DFT results

Crystal  Space group  Case  Method  Remark  Result
HfMo2Si2C5  P3m1  -  DFT-r2SCAN  without LO-TO splitting  highest phonon wavenumber at q = 0 (without LO–TO splitting) 789 1/cm
chalcopyrite silver aluminum disulfide  I-42d  -1% axial strain in the [001] direction  DFT-r2SCAN  -  strain energy 0.221 meV atom⁻¹; uniaxial stress (+ tensile, − compressive) -0.336 GPa